Computed values

1. low cristobalite (SiO2): PBE+D3 ΔE relative to C2/c -0.18 meV/atom